DFT results

[r²SCAN+rVV10] α-cristobalite SiO2(101) with a single-silanol density of 4.9 nm⁻², band of the Hf-O stretch of OH bonded to Hf and Ti (mixed with the Hf-O stretch of O bonded to Hf and Ti; skeletal bend at Ti bonded to three Cl and two O; one mode per cell) at the reacting site after the step Hf-O-H* + TiCl4 → Hf-O-TiCl3* + HCl (earlier: HfCl4 binds at O-H and loses Cl as HCl, then H2O replaces the grafted group's Cl with OH, releasing HCl (three times)), 1.6 nm² cell (remark: not checked against measurements; the product may have lower forms): infrared intensity (per cell, field normal to the surface) = 7.4 km/mol
[rev-vdW-DF2] decomposition of adsorbed Mo(N(CH3)2)4 to adsorbed Mo(CH3NCH2)(N(CH3)2)3 and adsorbed H on molybdenum (110) precovered with 14.3 aluminum atoms per square nanometer, 1.75 nm² cell (remark: this method missed its lab check on clean surfaces' barriers; the barrier may be too high, as the path starts above the reactants' lowest state; it binds differently on the clean surface): energy of the transition state less that on the clean surface, both relative to the gas = 3.49 eV
[r²SCAN + T-matrix and Boltzmann transport] 3C-SiC (F-43m, cubic), vanadium substituting for C, charge +1, 2 unpaired electrons, V relaxed off the site, like an interstitial beside a vacancy, no free-carrier scattering, 1e20 defects/cm³ (remark: this method missed its lab check on dopants that give free carriers; leaves out scattering by the defect's spin or reorientation; may not be converged in the phonon mesh): lattice thermal conductivity at 300 K (with only the defect's mass change) = 292 W/(m K)
[PBEsol] Zn-doped polar orthorhombic ZrO2 (Pca2₁) with Zn on 3.12% of cation sites and charge-compensating vacancies on 1.56% of O sites, (111) film at 0% biaxial strain, one quasi-random Zr31ZnO63 cell, uniform polarization reversal with oxygen crossing the cation planes, through Pbcm (remark: the same calculation in r2SCAN+rVV10 missed its lab check; real films switch at far lower fields): intrinsic coercive field from the path's steepest slope (forward) = 14.5 MV/cm, intrinsic coercive field from the path's steepest slope (backward) = 13.9 MV/cm